Calculated properties

1. fluorinated monoclinic HfO$_{2}$($\bar{1}$11) surface with 18.3 F atoms per nm², one impact of a neutral 5 eV F atom, θ = 0°, impact point 0.1 Å from the uppermost Hf atom, impact parameter 0.54 Å to an F at +1.8 Å and 0.10 Å to an Hf at 0 Å relative to the top, T$_{s}$ = 0 K, depth positive below the highest host atom, negative above: r2SCAN molecular dynamics (remark: the total energy wasn't well conserved; one trajectory, not a mean) E$_{k}$(projectile) at t = 73.8 fs 1.05 eV, E$_{k}$(projectile) at t = 92.6 fs 0.98 eV, E$_{k}$(projectile) at t = 121 fs 0.42 eV, E$_{k}$(projectile) at t = 148 fs 0.39 eV, E$_{k}$(projectile) at t = 190 fs 0.02 eV, E$_{k}$(projectile) at t = 229 fs 0.45 eV
2. alpha-Al$_{2}$O$_{3}$ (No. 167), Zn on the Al site next to F on the O site, charge -1, spin 1/2, about C1 symmetry, nucleus: Al with 5 O at 1.81 to 2.02 Å and 1 F at 2.10 Å, 2.84 Å from the atom with the most spin: r2SCAN on HSE06 geometries (remark: this charge is never the stable one) quadrupole coupling constant C$_{Q}$(²⁷Al) -5.80 MHz, Voronoi spin population of the atom 0.032 electrons
3. amorphous InGaZnO$_{4}$ cooled from the melt at 270 K/ps, O atom (bonded to 1 In and 2 Ga; 2.63 Å from the defect) at interstitial H (charge +1; as a hydroxyl; nearest metals Ga at 2.4 Å, Zn at 2.5 Å, Ga at 3.2 Å, Ga at 3.3 Å and In at 3.4 Å): DFT-r2SCAN (remark: not checked against measurements; a learned potential made the glass; without the cell's charged background, about 0.2 eV higher per unit of positive charge; with the core hole its sign may differ) initial-state O 1s core-level shift (CLS) from the mean O binding energy in the defect-free film -0.46 eV, O 1s binding energy shift in the initial-state approximation, relative to the same atom without the defect -0.10 eV
4. alpha-quartz SiO2 (P3221), S on O's site next to interstitial H, net spin 0 μB at charge +1 and 1 μB at charge 0, in a metastable form at charge 0: DFT-HSE06 (remark: one charge is never the lowest (negative U); other motions may carry the capture; one vibration describes it poorly; from an extrapolated curve; such barriers missed their lab check, and real ones can be far lower) hole capture barrier from Marcus theory (initial charge state 0) 0.49 eV
5. the reaction cyclo[C(CH2CH3)CH2CH2CH2CH]* → cyclo[C(CH2CH3)CH2CH2CHCH]* + H* on Rh(100): rev-vdW-DF2 (remark: not checked against measurements) Δ$_{r}$E for separately adsorbed species -0.38 eV
6. Ga on Hf's site near the interface of amorphous HfO2 on amorphous InGaZnO4, 2.0 Å into the amorphous HfO2 from interface 2, at a site bonded to 6 O, Fermi level at the VBM of amorphous InGaZnO4, against α-Ga and hcp Hf: HISS (remark: one site in one model; a hybrid's energy for a metal is a doubtful reference; not checked against measurements) E$_{form}$(q = 0) 7.74 eV, E$_{form}$(q = -1) 9.11 eV
7. RuTi (No. 221), solute Pd atoms, chemical potentials bounded by the elemental phases or spontaneous vacancy formation, competing compounds not considered: RPBE on r2SCAN geometries (remark: the same calculation in r2SCAN missed its lab check; this route is in doubt) Q (V_Ru mechanism, equilibrium, Ru-rich, from the most stable site) 6.35 eV, Ti-rich equilibrium activation enthalpy of diffusion via V_Ru, with its most stable site as the zero of energy 4.67 eV
8. amorphous phase of GeO$_{2}$, reaction Ge-O + HBr → Ge-Br + H-O of one molecule with one Ge-O bond, avg. over 3 typical bond sites: PBE0-D3(BJ) on r2SCAN+rVV10 geometries (remark: the same calculation in r2SCAN+rVV10 missed its lab check on reaction energies; a learned potential made the glass; at some sites the attacked bond doesn't fully break) overall reaction energy from the free gas molecule and guest-free glass to the product (negative if downhill) 0.44 eV
9. clean rutile SnO$_{2}$ (110) surface, ordered monolayer of the alcohol C4H10O (R-OH → RO* + H*, R = butyl, H* on a surface anion), surface density 4.66 molecules per nm², 2 in each cell: r2SCAN+rVV10 on rev-vdW-DF2 geometries (remark: not checked against measurements; sensitive to the slab's thickness; protons moved, so the layer isn't quite the equation's product) monolayer formation energy per molecule from the uncoated substrate and the vapor (negative values favorable) -1.91 eV
10. a bilayer of GaSe-type Ga2SSe (S-Ga-Ga-Se from the bottom) on GaSe midway between AbbA BccB and AbbA CaaC stacking, sites lettered from the bottom, anions in capitals, strained to a common lattice: HSE06-D3(BJ) on r2SCAN+rVV10 geometries (remark: not checked against measurements; sensitive to the layer spacing, which this method didn't relax) E − E(AbbA BccB) 22.08 meV per unit cell
11. amorphous indium-zinc oxide (1:2 In:Zn), Zn atom (bonded to 4 O; 2.77 Å from the defect) at interstitial H (charge -1; as a hydroxyl; nearest metals Zn at 2.5 Å, Zn at 2.6 Å, Zn at 2.7 Å, Zn at 2.8 Å and Zn at 2.9 Å): LAK on r2SCAN geometries (remark: such values missed their lab check; a learned potential made the glass; it may ionize in a larger cell; metals trap two of the electrons, and in HSE06 such forms are almost never as stable as charge +1; includes a lasting rearrangement of the glass) ⁶⁷Zn NQCC (C_Q) 15.0 MHz
12. the reaction SiH2I2* → SiHI2* + H* on Si-terminated PtSi(011) (axes b < a < c) precovered with 6.3 Cl per nm², 1.58 nm² cell: optB88-vdW//rev-vdW-DF2 (remark: not checked against measurements; the surface itself rearranges) Δ$_{r}$E for separately adsorbed species 0.37 eV
13. 4H-SiC (P63mc), B on Si's site next to Sc on Si's site, 4H polytype, charge -1, spin 1/2, on the hexagonal site of Si and the quasi-cubic site of Si, about Cs symmetry, nucleus: C with 4 Si at 1.87 to 1.90 Å, 2.81 Å from the atom with the most spin, mean of 2 alike: r2SCAN on HSE06 geometries (remark: in a test radical the isotropic part was over 25% off the all-electron value) isotropic ¹³C hyperfine coupling constant 19.6 MHz, anisotropic ¹³C HFC A$_{aniso}$ (A∥ = A$_{iso}$ + 2A_aniso) 5.64 MHz
14. amorphous gallium-zinc oxide (1:5 Ga:Zn), Zn atom (bonded to 3 O; 2.91 Å from the defect) at interstitial H (charge +1; as a hydroxyl; nearest metals Zn at 2.4 Å, Zn at 2.5 Å, Zn at 2.6 Å, Zn at 2.6 Å and Ga at 2.8 Å): HSE06 on r2SCAN geometries (remark: such values missed their lab check; a learned potential made the glass) ⁶⁷Zn NQCC (C_Q) 52.3 MHz
15. unsupported 6-cation-layer ZrO$_{2}$ ($\bar{1}$11) slab cleaved from the monoclinic P21/c phase, (2×1) surface supercell, unpassivated, 2 Al_Zr + 1 V_O per 89 Å², dopants in the central layers: r2SCAN+rVV10 (remark: not checked against measurements) E$_{sol}$(Al) w.r.t. α-Al₂O₃ and monoclinic ZrO$_{2}$ 1.689 eV per Al, magnitude of the doping-induced change in the vacuum-level step 0.06 eV
16. CH$_{3}$CHOH on CH$_{2}$CHCHCH$_{2}$-precovered Ru(0001) (2.0 CH$_{2}$CHCHCH$_{2}$/nm²), A = 1.02 nm²: optB88-vdW//rev-vdW-DF2 (remark: the same calculation in rev-vdW-DF2 missed its lab check on clean surfaces) energy of formation from CH$_{4}$(g), H$_{2}$O(g) and H$_{2}$(g) 1.33 eV, adsorption energy relative to that on the clean surface (positive = destabilized) 0.08 eV
17. initially bare Si(100), with buckled dimers (p(2×2)), after adding 10.2 Cl per nm², one impact of a neutral 35 eV Ar atom, incident along the normal, aimed at a point 0.1 Å from the highest Si atom, on a line that passes 1.85 Å from Cl 1.0 Å above the top and 0.10 Å from Si at the top, slab at 0 K: r2SCAN molecular dynamics (remark: one trajectory, not a mean) maximum depth d$_{max}$ of Ar below the topmost host atom (negative above it) -1.15 Å, closest approach d$_{min}$ of the incident particle to any Cl atom 2.07 Å, closest approach d$_{min}$ of the incident particle to any Si atom 1.49 Å, highest single-atom silicon recoil energy in the target 10.40 eV, highest single-atom chlorine recoil energy in the target 4.92 eV
18. (111)-oriented germanium in which every top surface atom carries one H atom, etch step (*Ge)SiF3 + H2O(g) → *GeH + SiF3(OH)(g) (H2O breaking the last Si-Ge back bond), in-plane cell area of 1.25 nm²: HSE06-D3(BJ)//r2SCAN+rVV10 with a ωB97M-V cluster correction (remark: not checked against measurements) energy change on adsorption of the intact reactant (negative if bound) -0.19 eV, net energy change from isolated reactants to isolated products -0.71 eV, energy of reaction from infinitely separated reactants to surface-bound products prior to desorption -0.98 eV, desorption energy of the gas-phase product 0.26 eV
19. the aqueous cleavage of the B-N bond of B(NH2)2-NHB(NH2)2 (a cluster model of boron nitride) by water (helped by H3PO4), 3 further explicit waters, etchant at 1 mol/L, associative path: LC-ωPBE-D3(BJ)/SMD//B3LYP-D4 (remark: this method missed its lab check) ΔG$_{RC}$ relative to isolated reactants (T = 25 °C) -3.7 kJ mol⁻¹, ΔG at 25 °C from the separated reactants to the first transition state (B–O bond formation with hydrogen transfer) 22.4 kJ mol⁻¹, relative free energy ΔG of the adduct IM1 at 25 °C (separated reactants taken as zero) -28.5 kJ mol⁻¹, ΔG of TS2 vs. separated reactants (H transfer, 25 °C) -29.7 kJ mol⁻¹, relative Gibbs energy of the adduct INT2 (25 °C, separated reactants as zero) -64.9 kJ mol⁻¹, G(TS3, H transfer) − G(isolated reactants) at 25 °C -57.0 kJ mol⁻¹
20. baddeleyite (ZrO$_{2}$), Nb on the Zr site next to C on the O site, net charge -1, at the O lattice position having 4 Zr atoms 2.15 to 2.27 Å away: DFT-r2SCAN (remark: such values missed their lab check, which had only other elements) initial-state E$_{B}$(defective) − E$_{B}$(pristine) for Zr 3d, averaged over 2 atoms 2.7 Å from the defect center -0.61 eV, initial-state chemical shift of the zirconium 3d binding energy for one atom 3.1 Å from the centre of the defect, referenced to the perfect lattice -0.46 eV
21. CH$_{3}$C(CH$_{3}$)NH adsorbate on the Hf/N-terminated HfN(100) facet: detailed balance with unit sticking on rev-vdW-DF2 (remark: this method missed its lab check on binding energies) log10(k$_{des}$/s⁻¹) at 200 °C -0.9, log10(k$_{des}$/s⁻¹) at 300 °C 2.4, log10(k$_{des}$/s⁻¹) at 400 °C 4.7
22. amorphous gallium-zinc oxide (5:1 Ga:Zn), Ga atom (bonded to 4 O; 3.96 Å from the defect) at interstitial H (charge -1; as a hydroxyl; nearest metals Ga at 2.4 Å, Ga at 2.6 Å, Zn at 2.6 Å, Ga at 2.7 Å and Zn at 2.9 Å): DFT-r2SCAN (remark: not checked against measurements; a learned potential made the glass; metals trap two of the electrons; includes a lasting rearrangement of the glass; without the cell's charged background, about 0.2 eV higher per unit of positive charge; with the core hole its sign may differ) initial-state Ga 1s core-level shift (CLS) from the mean Ga binding energy in the defect-free film 0.16 eV, Ga 1s binding energy shift in the initial-state approximation, relative to the same atom without the defect 0.17 eV
23. substitutional C on an O site near the amorphous Al$_{2}$O$_{3}$/amorphous InGaZn$_{4}$O$_{7}$ interface, in the amorphous Al$_{2}$O$_{3}$, 0.3 Å away from interface 1: DFT-HSE06 (remark: one site in one model; includes a wider rearrangement of the stack; this method missed its lab check) (+4/+2) charge transition level above the VBM of amorphous InGaZn$_{4}$O$_{7}$ 2.03 eV
24. CuAl$_{2}$ (No. 140), vacancy-assisted Sb migration, on the Al sublattice, in a pair with one Al vacancy: PBEsol on r2SCAN geometries (remark: the same calculation in r2SCAN missed its lab check; an upper bound) extrinsic diffusion activation energy (fixed vacancy concentration) 0.48 eV
25. (0001) face of AlN with three quarters of its outermost aluminum atoms bound to OH and the remainder to H$_{2}$O, C atom (in C8H26HfN4; bonded to 3 H and N; one of 8 alike) of reacted Hf(NMe2)4 (turned into C8H26HfN4 (with H2 from the slab, on O)), areal coverage of 1.00 per square nanometer: PBEsol ΔSCF on r2SCAN+rVV10 geometries (remark: not checked against measurements; the slab has an unscreened polarization field; the surface is metastable, as it has a lower form; other products may be lower) C 1s CLS referenced to C bonded to 3 H and N in free Hf(NMe2)4, average of 8 like atoms 0.58 eV
26. amorphous indium-zinc oxide (1:5 In:Zn), H atom (of a hydroxyl; nearest O at 0.979 and 2.02 Å; its O has Zn at 2.04 Å (which has 4 O), Zn at 2.05 Å (4 O), In at 2.14 Å (5 O)) at interstitial H (charge +1; as a hydroxyl; nearest metals In at 2.5 Å, Zn at 2.5 Å, Zn at 2.6 Å, Zn at 2.8 Å and Zn at 2.8 Å): DFT-r2SCAN (remark: such values missed their lab check, which had only other elements; a learned potential made the glass; includes a lasting rearrangement of the glass) C_Q(²H) 0.252 MHz, asymmetry parameter of the nuclear quadrupole interaction 0.06